Compound & Space group & Method & Magnetic moment [μB per atom] \\
\hline
Mn2PSe & C2, no. 5 & r2SCAN+rVV10 & 0.00 \\
NaInTe2 & I4/mcm, no. 140 & PBE & 0.00 \\
PbTa2O6 & P-31m, no. 162 & HSE06 & 0.00 \\
UAu2Bi7 & C2/m & r2SCAN & 0.00 \\